{"formula": "TaVIr₂O₈", "sg": "Immm", "case": "-1% equibiaxial strain in (001)", "xc": "HISS", "remark": "doubtful", "mean atomic volume [Å3/atom]": 10.4}
{"formula": "In₃Sn", "sg": "Pm-3m", "xc": "DFT-PBEsol", "mean atomic volume [Å3/atom]": 25.8}